GAM gives BiSb3S4Te2 in Cm (remark: doubtful: it includes the strain energy of another functional's geometry) a Bi₂S₂Te–Sb₂S₂Te mixing energy (R3m endmembers as reference) of -16.44 meV per atom.